Calculated properties

a-SiO$_2$ slab with 4.1 surface OH per nm², reaction [C7H17NO2Si]H* + HfCl4 → [C7H17NO2Si]HfCl3* + HCl at a full inhibitor layer of (3-aminopropyl)triethoxysilane (bound by APTES + H* → SiC7H18NO2* + C2H6O; 1.4 per nm²), less one molecule per cell,, 1.45 nm² periodic slab, gas held at 10 Pa | transition-state theory on r²SCAN+rVV10 (remark: not checked against measurements; no saddle was found; one patch of a glass that a learned potential made; the products lie above the transition state; the slab has a lower form; with estimated vibrations) | log10(net TOF / s⁻¹) at 150 °C, without competing reactions -15.5 | log10(net TOF / s⁻¹) at 250 °C, without competing reactions -10.1 | log10(net TOF / s⁻¹) at 350 °C, without competing reactions -6.4
amorphous Si3N4 with 4.3 NH2 and 4.3 NH per nm², carrying the product of N-H* + Ru(EtCp)(dmpd) → N-Ru(EtCp)* + Hdmpd, reaction Ru(EtCp)* + H2 → RuH(EtCp)* + H* (with that H on an atom that held the fragment), 1.16 nm² cell, gas at 10 Pa | transition-state theory on ωB97M-V//r²SCAN+rVV10 (remark: not checked against measurements; a higher saddle may lie on the way; an unconfirmed saddle; from a constrained structure, not a true saddle; includes a rearrangement of the surface; its edge-sharing tetrahedra may be unusually reactive; one patch of a glass that a learned potential made; the precursor's own reaction is doubtful; the product can fall back, so it assumes a further step that takes 1 s; the reference surface relaxed to a lower form; the slab has a lower form) | log10(net TOF / s⁻¹) at 150 °C, without competing reactions -7.5 | log10(net TOF / s⁻¹) at 250 °C, without competing reactions -8.1 | log10(net TOF / s⁻¹) at 350 °C, without competing reactions -8.6 | log10(net TOF / s⁻¹) at 450 °C, without competing reactions -8.9